DFT results

Task: estimate the PBEsol result for a (010)-oriented Sc2Pt3Si2 surface in #55 (13.0 Å thick film).
Answer: work function 3.71 eV

Task: estimate the PBEsol result for Sn2GeSiO8 in #2.
Answer: mean electron effective mass 0.24 electron masses

Q: What does PBEsol give for Al3GaAs4 in #215 (remark: doubtful: it includes the strain energy of another functional's geometry)?
A: The energy of mixing from AlAs and GaAs in the F-43m structure is 3.026 meV/atom.

Task: estimate the optB86b-vdW result for In substituting for Al in WAl12 in Im-3 (1 in 24).
Answer: density of states within about 0.4 eV of the Fermi level 0.331 states/eV per atom

Task: estimate the MACE-MPA-0 (machine-learned potential) result for Ba2TiNbO6 in #123.
Answer: formation energy -3.08 eV per atom

Q: What does PBE give for HfIn in #62?
A: The calculated band gap is 0.00 eV.

Task: estimate the LDA+U result for SrPbHfTiO6 in #47.
Answer: hole mass (harmonic mean over directions) 0.481 m_e and highest zone-centre vibration of the computed cell 838.2 cm⁻¹

Task: estimate the LDA result for the neutral O self-interstitial (O_i) in Be5ZnO6 in #8 (relative to the pure elements, supercell of 36 atoms).
Answer: formation energy 1.79 eV

Task: estimate the PBE result for a neutral Ti-on-Hf antisite defect (Ti_Hf) in Ti3HfCN3 in #160 (calculated in a cell of 32 atoms).
Answer: mean outward shift of the defect site's first shell of neighbours -0.044 Å and largest shift of a host atom 0.046 Å

Task: estimate the r2SCAN result for AlIn2Ga3Sb6 in #157 (remark: doubtful).
Answer: elastic Debye temperature 238.7 K

Task: estimate the r2SCAN result for Pb2CaWO6 in #87.
Answer: density 8.666 g/cm³, mean distance to the nearest neighbour 2.095 Å, lattice constant a 5.787 Å, lattice constant c 8.403 Å and mean distance from Pb to its 12 nearest neighbours 2.942 Å

Q: What does PBE give for a (0001) film of FeCo2 (roughly 12 Å in thickness, a {111} face of the cubic parent, outermost cobalt substituted with platinum)?
A: The density of states within about 0.2 eV of the Fermi level is 0.751 states/eV per atom, the spin polarisation near the Fermi level is -55.66 % and the largest spin moment on one atom is 2.709 μB.

Task: estimate the HSE06@PBE result for InAlO3 in #161.
Answer: calculated band gap 4.03 eV

Q: What does PBE give for a Sn atom occupying an In lattice site (Sn_In) in Sc2InAlO6 in #146 (on 1 of 4 sublattice sites)?
A: The net spin moment of the cell is 0.931 μB and the largest spin moment on one atom is 0.309 μB.

Q: What does LDA give for GaAl5As6 in #12 (remark: doubtful: it includes the strain energy of another functional's geometry)?
A: The formation energy is -0.22 eV per atom.

Q: What does PBE give for a Sc atom occupying an Y lattice site (Sc_Y) in Y3SiN4Br in #215 (on 1 of 12 sublattice sites)?
A: The lattice constant a is 5.226 Å, the mean distance from the doped site to its 6 nearest neighbours is 2.417 Å and the change in volume per atom is -1.174 %.

Q: What does PET-OMAD-S (machine-learned potential) give for a neutral As-on-Cu antisite defect (As_Cu) in CuGeAs in #216 (relative to the pure elements, supercell of 24 atoms)?
A: The formation energy is 1.21 eV.

Q: What does HSE06@PBE give for a (0001)-oriented tin(IV) oxide surface in #154 (6.4 Å thick film)?
A: The electron affinity is 6.48 eV.
As measured, SnO2 (P42/mnm) has an electron affinity of 4.8 eV.

Q: What does PBE+D3(BJ) give for Sn2GeS2Se4 in Cm (remark: doubtful: the gap is so narrow that the bands may be inverted)?
A: The hole mass (harmonic mean over directions) is 1.119 m_e.

Task: estimate the PBEsol result for Mn substituting for W in WMoSi4 in Imma (16.7% Mn).
Answer: lattice constant a 4.504 Å, lattice constant b 7.786 Å, lattice constant c 9.014 Å, mean distance from the doped site to its 10 nearest neighbours 2.562 Å and change in volume per atom -1.085 %

Q: What does PBEsol give for a (10-10)-oriented hexagonal zinc monoselenide surface (10.4 Å thick film)?
A: The calculated smallest direct gap is 1.692 eV.
In the lab, bulk ZnSe (wurtzite, P63mc) shows a band gap of 2.8 eV (300 K, direct).

Q: What does PBE give for the (100) surface of Si3C2Ge in Imm2 (9.7 Å film)?
A: The ionization potential is 5.23 eV.

Q: What does PBE give for a (001)-oriented NiCu5 surface in #10 (12.5 Å thick film)?
A: The surface energy is 1.33 J/m².

Task: estimate the r2SCAN+rVV10 result for a sheet of BiSbTe3 in #160 (1-layer) (remark: doubtful: it includes the strain energy of another functional's geometry).
Answer: formation energy -0.13 eV per atom

Task: estimate the MACE-MPA-0+D3(BJ) (machine-learned potential) result for a sheet of W2MoS5Se in #8 (1-layer).
Answer: cleavage energy 0.54 J/m²

Task: estimate the GFN1-xTB (tight binding) result for N substituting for C (site 2 of 5) in SnSi4C5 in R3m (1 in 15).
Answer: calculated widest gap near the Fermi level 1.635 eV and calculated gap between filled and empty levels 0.000 eV

Q: What does PBE give for a N atom occupying a C lattice site (N_C) in Si2CGe in #186 (on 1 of 8 sublattice sites)?
A: The substitution energy is 0.01 eV.

Q: What does LDA give for Bi2ScFeO6 in #146?
A: The net magnetic moment is 0.50 μB per atom.

Q: What does r2SCAN+rVV10 give for the (001) surface of HfTa2C3 in Immm (19.2 Å film)?
A: The work function is 4.28 eV.

Q: What does PBEsol give for a (10-10)-oriented NiCdSn2 surface in #164 (14.6 Å thick film)?
A: The density of states within about 0.2 eV of the Fermi level is 0.467 states/eV per atom.

Q: What does MACE-MPA-0+D3(BJ) (machine-learned potential) give for a neutral Al-on-As antisite defect (Al_As) (next to 3 Al and 1 Ga) in GaAl2PAs2 in #156 (biaxially strained by +1.5% in the (0001) plane (ordered-cell indices), supercell of 24 atoms, chemical potentials of the pure elements)?
A: The formation energy is 2.34 eV.

Q: What does GFN1-xTB (tight binding) give for a neutral Ge vacancy in GeSi3C3Sn in P3m1 (32-atom cell)?
A: The density of states within about 0.4 eV of the Fermi level is 0.132 states/eV per atom.